Calculated properties

formula & symmetry & system & theory & remark & surface energy [J/m²] \\
\hline
Fe$_3$Ni$_4$Al & I4/mmm & (114) face & DFT-r2SCAN & - & 2.09 \\
Sc2GeSe4 & Fd-3m & (100) surface & DFT-r2SCAN & - & 0.46 \\
TiVRe2 & Fm-3m & (331) surface & DFT-r2SCAN & - & 3.49 \\
ε-Cu$_{15}$Si$_4$ & - & (110) face & DFT-r2SCAN & - & 1.61 \\
YNiGe & Pnma & (101) face, ISPIN = 1 & DFT-r2SCAN & - & 1.17 \\
Ag2HgSiSe4 & I-4 & (001) surface & DFT-r2SCAN & may be polar & 0.33 \\
In$_2$SiTe$_6$ & C2/c & (021) face & DFT-r2SCAN & - & 0.14 \\
pyrite-type OsS2 & Pa-3 & (210) surface & r²SCAN+rVV10 & - & 2.10 \\
ordered W$_{0.5}$Mo$_{0.5}$ & Cmmm & (111) face & DFT-r2SCAN & - & 3.28 \\
CeAu2Al2 intermetallic & #129 & (111) surface plane & DFT-r2SCAN & - & 1.30 \\
Sc4AgZn3 & R-3m & (0001) surface & DFT-r2SCAN & - & 1.42 \\
La$_2$Rh$_4$In$_3$ & Cmce & (150) face & DFT-r2SCAN & - & 1.22 \\
Mg2ZnO3 & Immm & (130) surface & DFT-r2SCAN & - & 1.00 \\
Sr$_6$In$_2$N & Fm-3m & (111) face & DFT-r2SCAN & - & 0.52 \\
WCo$_7$ & P-6m2 & (30-31) face & DFT-r2SCAN & - & 2.65 \\
BaPd$_3$In$_2$ & P6/mmm & (20-21) face & DFT-r2SCAN & - & 0.94 \\
orthorhombic Ni$_3$Sb & - & (100) face, ISPIN = 1 & DFT-r2SCAN & - & 1.30 \\
CdInSbTe & R3m & (11-23) face & r²SCAN+rVV10 & - & 0.57 \\
Sc$_3$GaN & Pm-3m & (310) face & r²SCAN+rVV10 & - & 1.98 \\
Sm$_2$CoGa$_8$ & P4/mmm & (100) face, ISPIN = 1 & DFT-r2SCAN & - & 1.03 \\
Zn8Ti7NbF48 & R-3 & (0001) surface & DFT-r2SCAN & - & 0.42 \\
Nd5Te7 & C2/m & (001) surface & r²SCAN+rVV10 & - & 0.54 \\
Co$_4$GaGe$_3$ & R3 & (11-20) face & DFT-r2SCAN & - & 1.40 \\
Y$_3$InN & Pm-3m & (110) face & DFT-r2SCAN & - & 1.46 \\
W3Re & Pm-3n & (310) surface & DFT-r2SCAN & - & 3.63 \\
BaSrLuBiO$_6$ & Pc & (001) face & r²SCAN+rVV10 & - & 1.28 \\
Pd7Au4Hg & P-1 & (10-1) surface & RPBE & - & 0.85 \\
Pt$_9$Ag$_{17}$Sb & R3m & (0001) face & DFT-r2SCAN & - & 0.94 \\
bismuth trioxide (Bi$_2$O$_3$) & Pccn & (100) face & DFT-r2SCAN & - & 0.21 \\
HfTa$_2$Si$_6$ & C222 & (101) face & DFT-r2SCAN & - & 2.20 \\
ordered W$_{0.125}$Mo$_{0.875}$F$_6$ & Im-3m & (211) face & r²SCAN+rVV10 & - & 0.01 \\
Sc$_3$BO$_6$ & Cmc2$_1$ & (111) face & r²SCAN+rVV10 & - & 1.43 \\